Calculated properties

Pb16MgZn3Ti4Nb8O48(010) in #8 was studied in r²SCAN, where its surface energy σ equals 1.0 J/m^2.